Calculated properties

With GW (G0W0@r2SCAN), we obtain for CuY3SiS7 (P63) a calculated least direct gap of 3.25 eV, a calculated band gap with spin-orbit coupling of 3.04 eV and a calculated least direct gap with spin-orbit coupling of 3.24 eV.